Simulation summary

1. TiCrSb2 (space group P-3m1): DFT (PBEsol) (remark: doubtful) density of states within about 0.2 eV of the Fermi level 0.534 states/eV per atom, spin polarisation near the Fermi level -4.08 %
2. (001) iron diantimonide surface (space group Pnnm), 6.6 Å film: DFT (PBE) density of states within about 0.2 eV of the Fermi level 0.812 states/eV per atom, spin polarisation near the Fermi level -31.04 %, largest spin moment on one atom 2.200 μB
3. (010) PdCuSn2 surface (space group Pnnm), 3.5 Å film: DFT (PBEsol) (remark: doubtful) density of states within about 0.2 eV of the Fermi level 0.456 states/eV per atom
4. (11-20) iron palladium surface (space group P-6m2), 8.2 Å film: DFT (PBE) density of states within about 0.2 eV of the Fermi level 0.855 states/eV per atom, spin polarisation near the Fermi level -66.49 %, largest spin moment on one atom 3.089 μB
5. titanium disulphide (space group P-3m1): DFT-LDA (remark: doubtful) density of states within about 0.2 eV of the Fermi level 0.205 states/eV per atom
6. ZrNi4As2 (space group P42/mnm), (001) surface, 5.6 Å film: DFT (r2SCAN) density of states within about 0.2 eV of the Fermi level 0.821 states/eV per atom
7. AgIn (space group P-6m2), (11-20) surface, 4.9 Å film: DFT (r2SCAN) density of states within about 0.2 eV of the Fermi level 0.554 states/eV per atom
8. alpha-Sn (space group Fd-3m): PBE+D3(BJ) (remark: doubtful) density of states within about 0.2 eV of the Fermi level 0.053 states/eV per atom
9. ZrTaS4 (space group P2/m): DFT-LDA density of states within about 0.2 eV of the Fermi level 0.346 states/eV per atom
10. Ti2HgSn (space group Pmmm): DFT (r2SCAN) density of states within about 0.2 eV of the Fermi level 0.694 states/eV per atom, mean Fermi velocity 3.419 10⁵ m/s
11. (111) elemental iron surface (space group Fm-3m), 3.9 Å film: DFT-LDA (remark: doubtful) density of states within about 0.2 eV of the Fermi level 1.863 states/eV per atom
12. MnSiSb2 (space group P3m1): DFT (PBEsol) density of states within about 0.2 eV of the Fermi level 0.499 states/eV per atom, mean Fermi velocity 4.031 10⁵ m/s, spin polarisation near the Fermi level -37.00 %, largest spin moment on one atom 3.488 μB